Within PBEsol + defect scattering theory, off-center H_Ru in RuSi (ruthenium monosilicide) [Pm3̄m] (remark: not checked against measurements) is found to have a residual resistivity in the dilute limit of 3.88 μΩ cm per at.%.